Calculated properties

HSE run on BiSF (space group P63/mmc) finished: calculated direct band gap = 2.46 eV, calculated band gap in the presence of spin-orbit coupling = 1.38 eV, calculated direct band gap with SOC = 1.89 eV